DFT results

GGA-PBEsol gives interstitial F at the asymmetric 70° grain boundary (10 -6 -4 1)/(8 -6 -2 -9) in hcp Ru (site ranked 72 of 79 from the most stable by a learned potential, 0.99 solute atoms per nm²) (remark: not checked against measurements; it moved off that site as it relaxed) a binding energy relative to the solute's most stable bulk Ru site, negative when bound of -1.75 eV.